crystal & case & theory & remark & result \\
\hline
non-crystalline Ga-Zn oxide of metal composition Ga:Zn = 5:1 & Ga atom (bonded to 5 O; 3.51 Å from the defect) at an O vacancy holding one H (charge +1; as H on metal; the missing O was bonded to 3 Ga; nearest metals Ga at 1.9 Å, Ga at 2.0 Å, Ga at 2.3 Å, Ga at 3.4 Å and Ga at 3.4 Å) & HSE06 on r²SCAN geometries & such values missed their lab check; a learned potential made the glass & nuclear quadrupole coupling constant C_Q of ⁷¹Ga 19.1 MHz \\
non-crystalline Ga-Zn oxide of metal composition Ga:Zn = 2:1 & Ga atom (bonded to 5 O; to 4 O without the defect; 2.34 Å from the defect) at an O vacancy (charge +2; the missing O was bonded to 2 Ga and 1 Zn; nearest metals Ga at 2.3 Å, Ga at 2.5 Å, Ga at 2.6 Å, Zn at 3.1 Å and Ga at 3.4 Å) & LAK on r²SCAN geometries & such values missed their lab check; a learned potential made the glass & nuclear quadrupole coupling constant C_Q of ⁷¹Ga -24.4 MHz \\
amorphous In-Ga oxide (In:Ga = 1:5) & Ga atom (with a share of the trapped electrons; neighbours O at 1.87, 1.88 and 1.93 Å; nearest metal Ga at 2.41 Å; 3.5 Å from the defect) at interstitial H (charge -1; as a hydroxyl; nearest metals Ga at 2.3 Å, Ga at 2.5 Å, Ga at 2.6 Å, Ga at 2.7 Å and Ga at 2.9 Å) & LAK on r²SCAN geometries & such values missed their lab check; a learned potential made the glass; metals trap two of the electrons, and in HSE06 such forms are almost never as stable as charge +1; includes a lasting rearrangement of the glass & nuclear quadrupole coupling constant C_Q of ⁷¹Ga -21.5 MHz; electric field gradient asymmetry parameter 0.62 \\